Simulation summary

At the B3LYP-D4/C-PCM with 12 explicit outer waters level, aqueous [Ru(C2H3N3)(OH)(H2O)4]²⁺ (octahedral, doublet, ligand bound by 1 ring N, protonated at ring N; ligand, in any protonation state: 1,2,3-triazole) shows a mean Ru–N_ring bond distance of 2.034 Å, an average Ru–OH bond length of 1.965 Å, an average Ru–O distance to the coordinated water molecules of 2.090 Å, a number of hydrogen bonds donated to outer-sphere water molecules of 9 and a number of H-bonds accepted from outer-shell waters of 4.
At the B3LYP-D4/C-PCM with 12 explicit outer waters level, the [Ru(C3H4N2)(H2O)5]²⁺ complex in water (octahedral, singlet, ligand bound by 1 ring N, protonated at ring N; ligand, in any protonation state: pyrazole) shows a mean Ru–N_ring bond distance of 2.028 Å, an average Ru–O distance to the coordinated water molecules of 2.162 Å, a number of hydrogen bonds donated to outer-sphere water molecules of 11 and a number of H-bonds accepted from outer-shell waters of 5.